Crystal & Symmetry & Case & Method & Calculated max. energy gap near E$_{F}$ [eV] & Calculated occupied-unoccupied gap [eV] \\
\hline
ScCu2InO4 & C2/m & H substituting for O (site 1 of 2), under -0.75% of biaxial strain in the (001) plane (on the ordered crystal's own axes), 1 in 16 & DFT-PBEsol & 1.026 & 0.000 \\